Computed values

a parallel bilayer of Bi2SeTe2 with its upper layer shifted 5/12 of the cell's long diagonal from AbCaB BcAbC stacking, sites lettered from the bottom, anions in capitals, AbCaB CaBcA is at 1/3 by r2SCAN+rVV10 (remark: not checked against measurements) => energy relative to AbCaB CaBcA stacking 17.85 meV per unit cell, interlayer spacing d (between the facing atomic planes) 3.225 angstrom